Calculated properties

[PET-MAD-S 1.6 (machine-learned potential)] Ba₂PtCuBiSb (P6̄m2), 1:1 superlattice: elastic stiffness constant C44 = 25.15 GPa, frequency of the highest optical mode at Γ in the computed cell = 161.8 cm-1, Poisson's ratio (Hill) = 0.304, vL (polycrystal) = 3.265 km s⁻¹, transverse wave speed cT in a polycrystalline solid = 1.731 km s⁻¹, θD^el = 185.0 K
[PBEsol] V₂Ru₄ZnSi (P4/nmm), 2:2 superlattice: ΔEf = -0.47 eV/atom
[PBEsol] Pt₂AuZn (P4/mmm): incompressibility = 215 GPa
[PBEsol] SnPbSb₂O₄ICl (Cm), 2:2 superlattice: atomic volume = 19.8 Å³/atom
[OFR2] 2H-silver aluminium oxide: ΔEf = -2.05 eV/atom
[PBEsol] ordered Sr₀.₅Ca₀.₅GeO₃ (P4/mmm), 1:1 superlattice: conduction-band effective mass = 0.17 mₑ
[HSE06] NiSiGe (P4/mmm), 2:2 superlattice: electronic density of states near the Fermi level (within about 0.4 eV) = 0.245 states/eV per atom, modulus of rigidity (Hill average) = 41.48 GPa, polycrystalline Young's modulus (Hill) = 113.0 GPa, Poisson's ratio (Hill) = 0.362, vL (polycrystal) = 5.548 km s⁻¹, transverse wave speed cT in a polycrystalline solid = 2.578 km s⁻¹
[r2SCAN] Sb₃TeS (P2/m), 1:1 superlattice: atomic volume = 29.8 Å³/atom
[r2SCAN] ordered CaRhSi₀.₅Ge₀.₅N (P4mm), 1:1 superlattice: ρ_calc = 5.359 g/cm3, average distance from each atom to its closest neighbor = 2.030 angstrom, cell length a = 3.891 angstrom, length of lattice vector c = 8.487 angstrom, ⟨dNN⟩ for Si = 1.679 angstrom, ⟨dNN⟩ for Ge = 1.796 angstrom
[r2SCAN] NbMoIr2Co4 (Pm), 1 + 1 superlattice: ρ_calc = 13.24 g/cm3, average distance from each atom to its closest neighbor = 2.519 angstrom, cell length a = 5.240 angstrom, length of lattice vector b = 4.223 angstrom, length of lattice vector c = 5.279 angstrom, angle between the a and c axes of the conventional cell = 119.7 degrees
[r2SCAN+SOC] ordered Mg₀.₅Cd₀.₅At₂ (I4̄), 1:1 superlattice: conduction-band effective mass = 0.21 mₑ
[MS-B86bl] Ni₃GeTe₂, sheet: electronic density of states near the Fermi level (within about 0.2 eV) = 0.519 states/eV per atom
[PBEsol] TiIrRh (P2/c), 2:2 superlattice: atomic volume = 14.2 Å³/atom
[HSE06] Ti₂TaMoGeSi (P4mm), 1:1 superlattice (remark: doubtful: it includes the strain energy of another functional's geometry): ΔEf = -0.43 eV/atom
[PBEsol] In4AlBP2Bi4 (C222), 1 + 1 superlattice: calculated Eg = 0.00 eV
[r2SCAN+SOC] Mg4Ag6InHg (P2/m), 1 + 1 superlattice (remark: doubtful: it includes the strain energy of another functional's geometry): ΔEf = -0.17 eV/atom